## orthorhombic Hf3TiTa4Si4 (Amm2, #38), uniaxial [010] strain of -1%
PBEsol results
volume: 17.1 Å^3/atom

## orthorhombic Pb4SnSe2Te3 (Imm2, #44), +3% (010) biaxial strain
r2SCAN results
volume: 34.1 Å^3/atom

## monoclinic Ba3SrPd4Te4 (C2, #5), +1.5% (010) biaxial strain
r2SCAN results
volume: 29.6 Å^3/atom

## monoclinic Fe2CoMn3 (P2/m, #10)
MEAM (force field) results
volume: 11.9 Å^3/atom

## AsAl3N3Sb (Cm)
MACE-MPA-0 (machine-learned potential) results
volume: 19.3 Å^3/atom

## cubic carbon monoxide (F-43m, #216)
rev-vdW-DF2 results
volume: 10.3 Å^3/atom

## orthorhombic TiAg6Al5 (Cmmm, #65), +1% (001) biaxial strain
r2SCAN results
volume: 16.5 Å^3/atom

## Au7Cu (I4/mmm)
r2SCAN results
volume: 16.9 Å^3/atom

## orthorhombic Sc4CSeS2 (F222, #22)
r2SCAN results
volume: 17.4 Å^3/atom

## trigonal Ba2SrAl2SnO9 (P-3m1, #164), +1.5% (0001) biaxial strain
PET-OMat-S (machine-learned potential) results
volume: 13.1 Å^3/atom

## orthorhombic NaAs3O4Br2 (Amm2, #38)
PBEsol+D3(BJ) results
volume: 15.0 Å^3/atom

## tetragonal ScIrPdB2 (I-4m2, #119)
r2SCAN results
volume: 12.2 Å^3/atom